Calculated properties

Compound & Symmetry & Case & Functional & Remark & Result \\
\hline
TaNb$_{3}$Mn$_{2}$ & No. 42 & - & PBEsol & - & net magnetic moment 0.14 μB per atom \\
Sr$_{2}$Mg$_{2}$CdAgSn$_{4}$ & No. 21 & - & MS-PBEl & - & volume 27.5 Å³ per atom \\
AgCu4Sn & F-43m & - & PET-MAD-S 1.6 (machine-learned potential) & - & bulk modulus 113 GPa \\
Cs2KAuF6 & Fm-3m & on the lattice of Cs2KCuF6 & HSE06 & doubtful: the cells may be in different spin or electronic states, so their differences needn't come from the stated change; without LO-TO splitting & highest zone-center phonon frequency 518 cm⁻¹ \\
Cl₆CsLi₂Rh & R3̄, rhombohedral & - & PBEsol & - & bulk modulus 17 GPa \\
H$_{2}$AsPZrO$_{6}$ & No. 156 & - & r²SCAN+D3(BJ) & - & volume 12.9 Å³ per atom \\
Ni3AuIn8 & Pm-3m & - & rSCAN & doubtful: it includes the strain energy of another functional's geometry & formation energy -0.20 eV per atom \\
ScGaN2 & Cmmm & - & r2SCAN & - & formation energy -1.14 eV per atom \\
BaCdOS & No. 186 & - & r²SCAN+D3(BJ)-ATM & - & static dielectric constant 10.7 \\
aluminum niobate & No. 216 & - & OFR2 & - & formation energy -2.78 eV per atom \\
CsK2Br3 & Immm & at 2 GPa & evGW@r²SCAN & - & calculated smallest direct gap 7.959 eV \\
B2 PdAl & Pm-3m & +1.12% shear strain between [110] and [001] & TM & - & density of states within about 0.2 eV of the Fermi level 0.320 states/eV per atom; mean Fermi velocity 10.26 10⁵ m/s; energy relative to the unstrained cell 0.540 meV/atom; shear stress 1.121 GPa \\
LiSr2NSe & P4/mmm & - & HSE06 & - & calculated smallest direct gap 1.252 eV; hole mass (harmonic mean over directions) 0.763 m_e \\
Cs$_{3}$SeO$_{4}$H & No. 215 & in the unit cell of Cs$_{3}$SO$_{4}$H & MACE-MPA-0 (machine-learned potential) & without LO-TO splitting & highest zone-center phonon frequency 748 cm⁻¹ \\
ZrScRh$_{10}$ & No. 12 & - & WC & - & calculated band gap 0.00 eV \\
La2MnO4 & I4/mmm & - & r²SCAN+rVV10 & not the ground state & formation energy -3.19 eV per atom \\